Computed values

Compound & Symmetry & System & Method & Remark & Result \\
\hline
LaGeN₂F & Cmcm & - & r²SCAN & - & directionally averaged hole effective mass (harmonic mean) 0.843 m_e; highest zone-center phonon frequency of the computed cell 978.5 cm-1 \\
Sc6Pd3LiAg2 & Immm & - & GGA-PBEsol & - & aggregate compressional wave velocity VP 4.828 km s⁻¹; polycrystalline shear wave velocity 2.384 km s⁻¹; Debye temperature from elastic constants 302.8 K \\
In₂Al₂P₃As & P4̄m2 & -1.5% [110] uniaxial strain & r²SCAN & - & strain energy 1.200 meV per atom; uniaxial tensile stress (negative in compression) -1.066 GPa \\
Ge2SnS3Se3 & P3m1 & - & rVV10 & - & bulk modulus B 37 GPa \\
Ge₅Si₃ & Pm & - & MACE-MPA-0 (machine-learned potential) & without LO-TO splitting & ω_max(Γ) 333 cm-1 \\
TiVMoCu & F-43m & - & M06-SX & - & N(E) within ~0.2 eV of EF 0.615 states/eV per atom; mean Fermi speed 5.219 10⁵ m/s \\
ScIn2AlN4 & R-3m & +2.4% biaxial strain in the (0001) plane & PBEsol on HSE06 bands + spin-orbit coupling & - & spherically averaged electron mobility μn (300 K) 807.8 cm² V⁻¹ s⁻¹; average electron mobility in the strained plane at 300 K 782.7 cm² V⁻¹ s⁻¹; electron mobility μ⊥ (perpendicular to the strained plane, T = 300 K) 858.1 cm² V⁻¹ s⁻¹; hole mobility at 300 K averaged over x, y and z 44.56 cm² V⁻¹ s⁻¹; mean mobility of holes parallel to the strained plane at 300 K 25.99 cm² V⁻¹ s⁻¹; 300 K hole mobility in the direction normal to the strained plane 81.70 cm² V⁻¹ s⁻¹ \\
Ni₂InAuSn₂ intermetallic & P4̄m2 & constrained to the Cu₂InAuSn₂ lattice & GGA-PBEsol & - & computed band gap 0.0 eV \\